Formula	Theory	Remark	Thermodynamic threshold energy at 0 K [eV]
O⁻ production by DEA to gas-phase MoO2(NH2) with MoO(NH2) as the neutral fragment	CCSD(T)//ωB97X-D3(BJ)	not checked against measurements; some of this molecule's thresholds have a large triples correction	5.29
gas-phase EI fragmentation pathway TeF2 + e⁻ → TeF + F⁺ + 2e⁻	CCSD(T)//ωB97X-D3(BJ)	not checked against measurements	21.03
the gas-phase dissociative electron attachment e⁻ + Hf(NCO)4 → Hf(NCO)3⁻ + NCO	PBE0-D3(BJ)//ωB97X-D3(BJ)	not checked against measurements	4.20
e + YCl3(PH3) → PH3 + YCl3+ + 2e (dissociative ionization, gas phase)	CCSD(T)//ωB97X-D3(BJ)	not checked against measurements	11.58
H⁻ formation from gaseous SnH2(C2H4) by electron-induced ion-pair dissociation, leaving SnH(C2H4)⁺	B2GP-PLYP-D3(BJ)//ωB97X-D3(BJ)	not checked against measurements	8.54
gas-phase dissociative ionization e⁻ + Zr(NH2)3(NMe2) → Zr(NH2)3 + NMe2⁺ + 2 e⁻	ωB97M-V//ωB97X-D3(BJ)	not checked against measurements; a ground state's spin is unsure; the ion is taken intact, though it has a lower isomer	12.55
gas-phase dissociative electron attachment e⁻ + ZnMe(OEt) → ZnMe + OEt⁻	ωB97M-V//ωB97X-D3(BJ)	not checked against measurements	2.12
the gas-phase dissociative ionization e⁻ + WOS2 → WOS + S⁺ + 2 e⁻	r2SCAN-D4//ωB97X-D3(BJ)	not checked against measurements; a ground state's spin is unsure	15.17
the gas-phase ion-pair formation e⁻ + Ta(SH)5 → Ta(SH)4⁺ + SH⁻ + e⁻	ωB97M-V//ωB97X-D3(BJ)	not checked against measurements	7.10
dissociative electron ionisation of an isolated GeHI2 molecule into GeI2⁺, atomic hydrogen and 2 outgoing electrons	CCSD(T)//ωB97X-D3(BJ)	not checked against measurements	10.43
the gas-phase dissociative electron attachment e⁻ + MoO(OMe)2 → MoO(OMe)⁻ + OCH3	CCSD(T)//ωB97X-D3(BJ)	not checked against measurements; some of this molecule's thresholds have a large triples correction; a ground state's spin is unsure	2.98
gas-phase CO⁺ formation via e⁻ + FeI2(CO)2 → FeI2(CO) + CO⁺ + 2e⁻	ωB97M-V//ωB97X-D3(BJ)	not checked against measurements; a ground state's spin is unsure	14.75
F⁻ production by DEA to gas-phase SnF(NH2) with Sn(NH2) as the neutral fragment	PBE0-D3(BJ)//ωB97X-D3(BJ)	not checked against measurements	1.88
gas-phase dissociative electron attachment e⁻ + AlMe2(iBu) → AlMe2⁻ + iBu	CCSD(T)//ωB97X-D3(BJ)	not checked against measurements	2.41
gas-phase dissociative ionization e⁻ + HfCl3(OiPr) → HfCl3 + OiPr⁺ (rearranged) + 2 e⁻	ωB97M-V//ωB97X-D3(BJ)	not checked against measurements	11.02
gas-phase dissociative ionization e⁻ + MoMe(CO) → Mo(CO)⁺ + CH3 + 2 e⁻	ωB97M-V//ωB97X-D3(BJ)	not checked against measurements	8.84